{"compound": "tetragonal Bi2MoO6", "space_group": "No. 136", "system": "Nb_Mo center, 1 of 4 replaced", "method": "r2SCAN meta-GGA", "substitution energy [eV]": -1.68}
{"compound": "tetragonal MnGa5", "space_group": "No. 140", "system": "In_Ga center (9-fold site), 1 of 20 replaced", "method": "DFT-LDA", "remark": "doubtful: it includes the strain energy of another functional's geometry", "substitution energy [eV]": 0.35}
{"compound": "tetragonal Cu4O3", "space_group": "No. 141", "system": "As_O center (site 1 of 2), 1 of 12 replaced", "method": "SevenNet-0 (machine-learned potential)", "substitution energy [eV]": 3.17}
{"compound": "tetragonal Ga2PSb", "space_group": "No. 122", "system": "S_P center, 1 of 10 replaced", "method": "r2SCAN+SOC", "remark": "doubtful: it includes the strain energy of another functional's geometry", "substitution energy [eV]": 0.67}
{"compound": "tetragonal Ba2Hg", "space_group": "No. 139", "system": "In_Hg center, 1 of 9 replaced", "method": "N12", "substitution energy [eV]": 0.17}
{"compound": "LiNbO3-type ZnSnO3", "space_group": "R3c", "system": "Nb substituting for Zn, 1 in 8", "method": "GGA-PBEsol", "substitution energy [eV]": -0.18}
{"compound": "monoclinic V5S8 (pentavanadium octasulfide)", "space_group": "No. 12", "system": "Br_S center (site 2 of 3), 1 of 16 replaced", "method": "vdW-DF2", "remark": "doubtful: it includes the strain energy of another functional's geometry", "substitution energy [eV]": 0.24}
{"compound": "orthorhombic In4Ga3P6As", "space_group": "No. 44", "system": "Sn_P center (site 6 of 6), 1 of 12 replaced", "method": "r2SCAN meta-GGA", "substitution energy [eV]": 1.83}
{"compound": "trigonal HfSn3SSe7", "space_group": "No. 156", "system": "Sb_Se center (site 4 of 7), 1 of 21 replaced", "method": "optB88-vdW", "remark": "doubtful: it includes the strain energy of another functional's geometry", "substitution energy [eV]": 1.51}
{"compound": "orthorhombic YSc2In3N6", "space_group": "No. 47", "system": "S_N center (next to 4 In and 2 Sc), 1 of 24 replaced", "method": "r2SCAN+D3(BJ)", "remark": "doubtful: it includes the strain energy of another functional's geometry", "substitution energy [eV]": 0.63}
{"compound": "tetragonal SrRuRhP2", "space_group": "No. 119", "system": "Zr_Sr center, 1 of 5 replaced", "method": "HSE06 hybrid DFT", "remark": "doubtful: it includes the strain energy of another functional's geometry", "substitution energy [eV]": 2.24}
{"compound": "ScRh2Pt", "space_group": "P4/mmm", "system": "Hf substituting for Sc, 1 in 8", "method": "GGA-PBEsol", "substitution energy [eV]": -0.47}